DFT results

amorphous InGaZnO4, O atom (bonded to 2 In and 2 Zn at 1.87 to 2.26 Å), defect-free, quenched sample 8; r2SCAN with semicore states (remark: such values missed their lab check; a learned potential made the glass); C_Q (e²qQ/h) of ¹⁷O: -1.11 MHz